Simulation summary

Task: estimate the a collision-limit estimate on ωB97M-V//PBE0-D3(BJ) result for the gas-phase reaction InH3(py) → InH3 + pyridine (py: pyridine) (remark: not checked against measurements).
Answer: log10 k∞ (s⁻¹), upper bound, 200 °C 8.4, log10 k∞ (s⁻¹), upper bound, 300 °C 9.9 and log10 k∞ (s⁻¹), upper bound, 400 °C 11.0

Task: estimate the CCSD(T)//ωB97X-D3(BJ) result for the gas-phase dissociative ionization e⁻ + CH2FCF2 → CF2⁺ + CH2F + 2 e⁻ (parent molecule: 1,1,2-trifluoroethyl radical) (remark: not checked against measurements).
Answer: Eth (thermochemical, 0 K) 13.75 eV

Q: What does DD-PBE0 on HSE06 geometries give for Fe on Si's site in 4H-SiC (P63mc) (4H polytype, charge -1, spin 5/2, on the hexagonal site of Si, about C3v symmetry, nucleus: C with 4 Si at 1.88 to 1.89 Å, 4.76 Å from the atom with the most spin, mean of 3 alike)?
A: The isotropic ¹³C hyperfine coupling constant is 2.12 MHz, the dipolar ¹³C hyperfine coupling constant T (A∥ = a_iso + 2T) is 0.45 MHz and the local spin population from Voronoi analysis is 0.015 electrons.

Q: What does RPBE + Boltzmann transport with electron-phonon scattering give for sudburyite (PdSb) (P63/mmc) (remark: the same calculation in r2SCAN missed its lab check)?
A: The electrical resistivity due to phonon scattering at 295 K, current along a is 15.3 micro-ohm cm, the ρph along the c axis at 295 K is 18.0 micro-ohm cm, the phonon-limited resistivity 3/Tr(σ) at 295 K is 16.1 micro-ohm cm and the EMFP at 295 K (ρλ product / phonon-limited resistivity) is 6.46 nm.

Q: What does r2SCAN meta-GGA give for an O atom (bonded to 3 In and 1 Zn at 2.12 to 2.23 Å) in amorphous In-Ga-Zn-O (In:Ga:Zn = 3:1:1) (quenched, defect-free, sample ID 1) (remark: such values missed their lab check; a learned potential made the glass)?
A: The C_Q (e²qQ/h) of ¹⁷O is -2.05 MHz and the electric field gradient asymmetry parameter is 0.41.

Task: estimate the transition-state theory on r2SCAN+rVV10 result for the etch step (*O)3Ge(OH) + HF(g) → (*O)3GeF + H2O(g) (HF replacing OH; Ge in place of the reacting Si atom) on hydroxylated (101) face of α-cristobalite (SiO2) bearing 4.9 Q³ silanols per nm² (in-plane cell area of 1.63 nm²) (remark: this method missed its lab check on barriers).
Answer: base-10 logarithm of the reaction rate in s⁻¹ per unoccupied site, starting from the gaseous reactant at 1 Torr and 250 °C 0.4, base-10 logarithm of the reaction rate in s⁻¹ per unoccupied site, starting from the gaseous reactant at 1 Torr and 600 °C 1.2, log10 of the forward rate constant (s⁻¹) at 25 °C, starting from the adsorbed reactant -1.1, log10 of the forward rate constant (s⁻¹) at 250 °C, starting from the adsorbed reactant 4.7 and log10 of the forward rate constant (s⁻¹) at 600 °C, starting from the adsorbed reactant 7.8

Task: estimate the rev-vdW-DF2 on r2SCAN+rVV10 geometries result for one Zr atom on free-standing monolayer 1H-MoS2 with two S vacancies, one in each face and as close as they can be (remark: not checked against measurements).
Answer: through-sheet diffusion barrier from where the atom lands 4.04 eV

Task: estimate the CCSD(T)//ωB97X-D3(BJ) result for dissociative electron attachment to gas-phase MnOF2 yielding MnOF⁻ + F (remark: not checked against measurements; some of this molecule's thresholds have a large triples correction; spin-contaminated).
Answer: Eth (thermochemical, 0 K) 1.85 eV